crystal & space group & method & remark & energy of formation [eV per atom] \\
\hline
Ga2ZnCu2Se3S2 & Cm & PBEsol & - & -0.55 \\
Bi2Rh3Se2 & C2/m & BLYP & doubtful: it includes the strain energy of another functional's geometry & -0.18 \\
Sn4AuSb3 & Pmn21 & r²SCAN+SOC & doubtful: it includes the strain energy of another functional's geometry & 0.02 \\
GaIn4B3Sb8 & P3m1 & PET-OMAD-S (machine-learned potential) & - & 0.30 \\